First-principles data

HSE gives a complex of Mg replacing Al and an Al vacancy defect (Mg$_{Al}$–Vac$_{Al}$) in 2H-AlN (charge -1, spin 3/2, about Cs symmetry, nucleus: Al with 4 N at 1.83 to 1.90 Å, 1.83 Å from the atom with the most spin, mean of 2 alike) (remark: the isotropic part lacks core polarization) an isotropic component of the aluminum-27 hyperfine interaction of -9.27 MHz and a ²⁷Al dipolar hyperfine coupling b (A$_{∥}$ = a$_{iso}$ + 2b) of 0.52 MHz. HSE predicts that Ga on Al's site next to a vacancy of Al in α-Al2O3 (R-3c) (charge -1, spin 1, about C1 symmetry, nucleus: Al with 6 O at 1.89 to 1.94 Å, part of the defect, 3.74 Å from the atom with the most spin) (remark: the isotropic part lacks core polarization) has an isotropic component of the aluminum-27 hyperfine interaction of -0.33 MHz and a ²⁷Al dipolar hyperfine coupling b (A$_{∥}$ = a$_{iso}$ + 2b) of 0.28 MHz.